RPBE gives self-diffusion of Ir along the fcc Ir Σ5 (210)[001] symmetric tilt grain boundary (remark: the same calculation in r2SCAN missed its lab check) a formation energy of the Ir vacancy of 1.25 eV and a formation energy of the Ir self-interstitial of 1.80 eV.